formula & symmetry & case & method & remark & result \\
\hline
diamond (C) & - & substitutional Sb, in the q = +1 charge state & DFT-PBEsol & from a small supercell, whose images affect the defect strongly & direction-independent on-site spring constant k of antimony 58.0 eV/Å² \\
cubic BAs & - & Sb-on-B substitution, neutral charge state & DFT-HSE06 & rough, as its electronic state depends on the k-points; rough, as an atom is too loosely held to be harmonic; the force constants are rough & on-site force constant of Sb along the softest direction 15.2 eV/Å²; on-site force constant of Sb along the intermediate principal axis 17.4 eV/Å²; on-site spring constant k$_{max}$ of antimony in the direction of greatest stiffness 17.4 eV/Å² \\
c-BN & - & Sb-on-B substitution, neutral charge state & DFT-r2SCAN & - & on-site force constant of Sb along the softest direction 34.3 eV/Å²; on-site force constant of Sb along the intermediate principal axis 51.4 eV/Å²; on-site spring constant k$_{max}$ of antimony in the direction of greatest stiffness 51.4 eV/Å² \\
corundum-type Ga$_2$O$_3$ & - & Sb-on-Ga substitution, neutral charge state & DFT-HSE06 & - & on-site force constant of Sb along the softest direction 14.6 eV/Å²; on-site force constant of Sb along the intermediate principal axis 17.8 eV/Å²; on-site spring constant k$_{max}$ of antimony in the direction of greatest stiffness 17.8 eV/Å² \\
ZnInGaO$_4$ & R3m & Sb-on-Ga substitution, ordered model, q = +2 & DFT-HSE06 & its small supercell probably lowers the symmetry & on-site force constant of Sb along the softest direction 42.9 eV/Å²; on-site force constant of Sb along the intermediate principal axis 43.2 eV/Å²; on-site spring constant k$_{max}$ of antimony in the direction of greatest stiffness 43.3 eV/Å² \\